Simulation summary

V_As defect in the interface region of Al2O3 on In0.5Ga0.5As(110), site 9.1 Å inside In0.5Ga0.5As from interface 2, where the lower (110) face of In0.5Ga0.5As meets Al2O3, with 2 Ga and 2 In nearest neighbours
functional: TASK
remark: one site in one model; the same calculation in HSE06 missed its lab check
effective correlation energy U for defect charge q = +2: -0.57 eV
effective correlation energy U for defect charge q = +1: 1.57 eV
effective correlation energy U for defect charge q = 0: -0.21 eV
effective correlation energy U for defect charge q = -1: 0.71 eV

an O vacancy near the interface of Al2O3 on Al0.25Ga0.75N(0001), 0.8 Å into the amorphous Al2O3 from interface 1, the Ga face, (0001), of Al0.25Ga0.75N against Al2O3, at a site bonded to 2 Al + 1 Ga
functional: HSE06
remark: one site in one model; a lower structure may be missing; this method missed its lab check
effective correlation energy U for defect charge q = +1: -0.24 eV